Calculated properties

DFT-PBEsol predicts that SrGaAlS$_4$ (No. 125) has an elastic stiffness c33 of 118.2 GPa, an elastic stiffness c44 of 21.52 GPa, a largest normal-mode wavenumber at the simulation cell's Brillouin-zone center of 461.2 cm-1, a Poisson's ratio (Voigt–Reuss–Hill average) of 0.246, an aggregate compressional wave velocity V$_P$ of 4.655 km s⁻¹ and a transverse sound velocity v$_t$ of the polycrystalline aggregate of 2.702 km s⁻¹.
DFT-PBEsol gives SrRh$_2$B$_2$N (No. 139) an elastic stiffness c33 of 340.1 GPa, an elastic stiffness c44 of 76.06 GPa, a Poisson's ratio (Voigt–Reuss–Hill average) of 0.324, an aggregate compressional wave velocity V$_P$ of 6.300 km s⁻¹, a transverse sound velocity v$_t$ of the polycrystalline aggregate of 3.214 km s⁻¹ and a Debye temperature from elastic wave velocities of 464.1 K.
DFT (LDA) gives Pb3Si2 (R-3m) an elastic stiffness c33 of 93.20 GPa, an elastic stiffness c44 of 22.97 GPa, a Poisson's ratio (Voigt–Reuss–Hill average) of 0.272, an aggregate compressional wave velocity V$_P$ of 3.297 km s⁻¹, a transverse sound velocity v$_t$ of the polycrystalline aggregate of 1.846 km s⁻¹ and a Debye temperature from elastic wave velocities of 198.1 K.
DFT-PBEsol predicts that VMo2W3 (P4/mmm) has an elastic stiffness c33 of 510.7 GPa, an elastic stiffness c44 of 109.9 GPa, a Poisson's ratio (Voigt–Reuss–Hill average) of 0.305, an aggregate compressional wave velocity V$_P$ of 5.637 km s⁻¹, a transverse sound velocity v$_t$ of the polycrystalline aggregate of 2.987 km s⁻¹ and a Debye temperature from elastic wave velocities of 402.2 K.
DFT-PBEsol predicts that eta-Ti$_3$N$_2$ has an elastic stiffness c33 of 423.3 GPa, an elastic stiffness c44 of 63.08 GPa, a Poisson's ratio (Voigt–Reuss–Hill average) of 0.300, an aggregate compressional wave velocity V$_P$ of 8.154 km s⁻¹, a transverse sound velocity v$_t$ of the polycrystalline aggregate of 4.355 km s⁻¹ and a Debye temperature from elastic wave velocities of 652.5 K.
DFT-PBEsol predicts that Ga2GeSe (I-42d) has an elastic stiffness c33 of 88.92 GPa, an elastic stiffness c44 of 40.65 GPa, a largest normal-mode wavenumber at the simulation cell's Brillouin-zone center of 289.4 cm-1, a Poisson's ratio (Voigt–Reuss–Hill average) of 0.264, an aggregate compressional wave velocity V$_P$ of 4.423 km s⁻¹ and a transverse sound velocity v$_t$ of the polycrystalline aggregate of 2.506 km s⁻¹.
DFT-HSE06 predicts that CaTiB4 (P6/mmm) has an elastic stiffness c33 of 365.0 GPa, an elastic stiffness c44 of 149.3 GPa, a Poisson's ratio (Voigt–Reuss–Hill average) of 0.127, an aggregate compressional wave velocity V$_P$ of 10.87 km s⁻¹, a transverse sound velocity v$_t$ of the polycrystalline aggregate of 7.108 km s⁻¹ and a Debye temperature from elastic wave velocities of 1073 K.
DFT (LDA) predicts that BaGaBi (No. 156) has an elastic stiffness c33 of 49.01 GPa, an elastic stiffness c44 of 32.63 GPa, a Poisson's ratio (Voigt–Reuss–Hill average) of 0.273, an aggregate compressional wave velocity V$_P$ of 3.054 km s⁻¹, a transverse sound velocity v$_t$ of the polycrystalline aggregate of 1.708 km s⁻¹ and a Debye temperature from elastic wave velocities of 179.1 K.
DFT-PBEsol gives SrMg2N2 (P-3m1) an elastic stiffness c33 of 187.1 GPa, an elastic stiffness c44 of 85.01 GPa, a Poisson's ratio (Voigt–Reuss–Hill average) of 0.201, an aggregate compressional wave velocity V$_P$ of 7.224 km s⁻¹, a transverse sound velocity v$_t$ of the polycrystalline aggregate of 4.420 km s⁻¹ and a Debye temperature from elastic wave velocities of 599.2 K.
DFT-r2SCAN predicts that YCuGe (No. 186) (remark: doubtful) has an elastic stiffness c33 of 114.5 GPa, an elastic stiffness c44 of 59.47 GPa, a Poisson's ratio (Voigt–Reuss–Hill average) of 0.240, an aggregate compressional wave velocity V$_P$ of 5.216 km s⁻¹, a transverse sound velocity v$_t$ of the polycrystalline aggregate of 3.052 km s⁻¹ and a Debye temperature from elastic wave velocities of 376.8 K.
DFT-PBEsol predicts that LaIr$_2$GeSi (No. 107) has an elastic stiffness c33 of 216.5 GPa, an elastic stiffness c44 of 103.7 GPa, a Drude ħω_p (rms average over x, y and z) of 3.965 eV, an intraband plasma frequency ω$_p$ (E ∥ ab) of 3.192 eV, a Drude plasma frequency for light polarized along c of 5.174 eV and a direction-averaged ρλ of 17.84 10⁻¹⁶ Ω m².
DFT-PBEsol gives LaNaOTe (No. 129) an elastic stiffness c33 of 77.61 GPa, an elastic stiffness c44 of 26.25 GPa, a Poisson's ratio (Voigt–Reuss–Hill average) of 0.270, an aggregate compressional wave velocity V$_P$ of 4.133 km s⁻¹, a transverse sound velocity v$_t$ of the polycrystalline aggregate of 2.321 km s⁻¹ and a Debye temperature from elastic wave velocities of 269.4 K.
DFT-PBEsol gives BaPdGaSi$_2$ (No. 107) an elastic stiffness c33 of 132.1 GPa, an elastic stiffness c44 of 51.56 GPa, a Drude ħω_p (rms average over x, y and z) of 4.264 eV, an intraband plasma frequency ω$_p$ (E ∥ ab) of 4.216 eV, a Drude plasma frequency for light polarized along c of 4.358 eV and a direction-averaged ρλ of 19.64 10⁻¹⁶ Ω m².
GAM predicts that K2NaOBr (P4/mmm, No. 123) has an elastic stiffness c33 of 55.27 GPa, an elastic stiffness c44 of 14.03 GPa, a Poisson's ratio (Voigt–Reuss–Hill average) of 0.224, an aggregate compressional wave velocity V$_P$ of 4.161 km s⁻¹, a transverse sound velocity v$_t$ of the polycrystalline aggregate of 2.481 km s⁻¹ and a Debye temperature from elastic wave velocities of 273.8 K.
DFT-HSE06 gives SrCdSn (No. 186) an elastic stiffness c33 of 48.43 GPa, an elastic stiffness c44 of 38.24 GPa, a Poisson's ratio (Voigt–Reuss–Hill average) of 0.198, an aggregate compressional wave velocity V$_P$ of 3.648 km s⁻¹, a transverse sound velocity v$_t$ of the polycrystalline aggregate of 2.238 km s⁻¹ and a Debye temperature from elastic wave velocities of 238.6 K.
DFT-HSE06 predicts that BaZrPt (No. 129) has an elastic stiffness c33 of 51.72 GPa, an elastic stiffness c44 of 15.10 GPa, a Poisson's ratio (Voigt–Reuss–Hill average) of 0.308, an aggregate compressional wave velocity V$_P$ of 3.078 km s⁻¹, a transverse sound velocity v$_t$ of the polycrystalline aggregate of 1.621 km s⁻¹ and a Debye temperature from elastic wave velocities of 175.6 K.